Q: What does r²SCAN and r²SCAN+rVV10 give for CuH10C10P2O2I (C2)?
A: The electronic part of the relative permittivity (εel) is 3.52, the ionic permittivity is 0.52, the index of refraction (n) is 1.88, the birefringence is 0.279, the reflectance in the transparent region below the gap is 0.093 and the optical polarizability is 34.3 Å³ per formula unit.

Task: estimate the HSE result for BaMoOF4 (No. 57).
Answer: electronic part of the relative permittivity (εel) 3.81, index of refraction (n) 1.95, birefringence 0.824, reflectance in the transparent region below the gap 0.104 and optical polarizability 12.0 Å³ per formula unit

Task: estimate the HSE result for sodium aluminum molybdate (No. 15).
Answer: electronic part of the relative permittivity (εel) 3.04, index of refraction (n) 1.74, birefringence 0.026, reflectance in the transparent region below the gap 0.074 and optical polarizability 16.2 Å³ per formula unit

Q: What does HSE give for Cs5Nb2S4Br9 (Immm)?
A: The electronic part of the relative permittivity (εel) is 3.38, the index of refraction (n) is 1.84, the birefringence is 0.092, the reflectance in the transparent region below the gap is 0.087 and the optical polarizability is 71.1 Å³ per formula unit.

Q: What does HSE give for MgNbRuIn (No. 216)?
A: The electronic part of the relative permittivity (εel) is 25.1, the index of refraction (n) is 5.01, the birefringence is 0.000, the reflectance in the transparent region below the gap is 0.445 and the optical polarizability is 14.3 Å³ per formula unit.

Task: estimate the HSE result for BaPdO2 (No. 63).
Answer: electronic part of the relative permittivity (εel) 4.07, index of refraction (n) 2.02, birefringence 0.365, reflectance in the transparent region below the gap 0.114 and optical polarizability 9.17 Å³ per formula unit

Task: estimate the HSE result for Ba5SrO6 (No. 12).
Answer: electronic part of the relative permittivity (εel) 3.62, index of refraction (n) 1.90, birefringence 0.003, reflectance in the transparent region below the gap 0.097 and optical polarizability 27.5 Å³ per formula unit

Task: estimate the HSE result for SrNi2O4 (No. 11).
Answer: electronic part of the relative permittivity (εel) 5.21, index of refraction (n) 2.28, birefringence 0.555, reflectance in the transparent region below the gap 0.153 and optical polarizability 11.7 Å³ per formula unit

Task: estimate the r²SCAN and r²SCAN+rVV10 result for InSbSe3 (No. 36).
Answer: electronic part of the relative permittivity (εel) 11.8, ionic permittivity 15.9, index of refraction (n) 3.44, birefringence 0.674, reflectance in the transparent region below the gap 0.302 and optical polarizability 25.0 Å³ per formula unit

Task: estimate the HSE result for barium aluminum niobate (No. 225).
Answer: electronic part of the relative permittivity (εel) 4.33, index of refraction (n) 2.08, birefringence 0.000, reflectance in the transparent region below the gap 0.123 and optical polarizability 15.9 Å³ per formula unit

Q: What does HSE give for strontium metaniobate (No. 55)?
A: The electronic part of the relative permittivity (εel) is 4.40, the index of refraction (n) is 2.10, the birefringence is 0.251, the reflectance in the transparent region below the gap is 0.126 and the optical polarizability is 15.3 Å³ per formula unit.

Task: estimate the r²SCAN result for Ca4PdO6 (No. 167).
Answer: electronic part of the relative permittivity (εel) 4.67, ionic permittivity 11.2, index of refraction (n) 2.16, birefringence 0.063, reflectance in the transparent region below the gap 0.135 and optical polarizability 18.3 Å³ per formula unit

Q: What does HSE give for HoPtSb (F-43m)?
A: The electronic part of the relative permittivity (εel) is 15.8, the index of refraction (n) is 3.97, the birefringence is 0.000, the reflectance in the transparent region below the gap is 0.357 and the optical polarizability is 13.9 Å³ per formula unit.

Q: What does r²SCAN and r²SCAN+rVV10 give for Bi2SeS2 (No. 166)?
A: The electronic part of the relative permittivity (εel) is 12.9, the ionic permittivity is 45.2, the index of refraction (n) is 3.60, the birefringence is 0.943, the reflectance in the transparent region below the gap is 0.319 and the optical polarizability is 25.9 Å³ per formula unit.

Task: estimate the r²SCAN result for ferroelectric caesium dihydrogen arsenate.
Answer: electronic part of the relative permittivity (εel) 2.41, ionic permittivity 3.67, index of refraction (n) 1.55, birefringence 0.031, reflectance in the transparent region below the gap 0.047 and optical polarizability 9.79 Å³ per formula unit
When CsH2AsO4 (I-42d) is measured, the refractive index is 1.5722 (single crystal, at 347.2 nm, along c, 298 K).

Q: What does HSE give for InWO4 (No. 14)?
A: The electronic part of the relative permittivity (εel) is 6.83, the index of refraction (n) is 2.61, the birefringence is 0.439, the reflectance in the transparent region below the gap is 0.199 and the optical polarizability is 11.5 Å³ per formula unit.